DFT results

demicheleite-(Cl) (BiSCl), uniaxial strain ∥ [010]: -1.5%; r2SCAN+rVV10; CBM effective mass: 0.69 mₑ
CsPbCl2Br (P4/mmm), -3% uniaxial strain along [100]; DFT-PBEsol; CBM effective mass: 0.19 mₑ